Simulation summary

Compound  Symmetry  Case  Method  Electronic DOS in a window of about ±0.4 eV centered on the Fermi energy [states/eV per atom]  Total magnetization of the cell [μB]  Largest single-site spin moment (m_max) [μB]  DOS spin polarization near EF [%]
manganese ditelluride (MnTe2)  Cmcm  neutral carbon interstitial (C(i)), simulation box of 24 atoms  rVV10  0.401  0.082  3.275  -3.17